Calculated properties

Calculations on the NiCl2/purge/AlH3(N(CH3)3)/purge sequence for thermal NiAl ALD on Al/Ni-terminated NiAl(110) (doses: 10 Pa for 2 s then 100 Pa for 10 s, with 5 s purges) with a mean-field microkinetic model on optB88-vdW//rev-vdW-DF2 (worse than guessing on published processes) (remark: this model missed its lab check; growth from the precursor alone may be false; growth, off the film's composition; the co-reactant alone keeps depositing its own metal) yield a net growth per cycle (GPC) of Al at 100 °C of 0.99 atoms/nm² and a net growth per cycle (GPC) of Ni at 100 °C of 12 atoms/nm².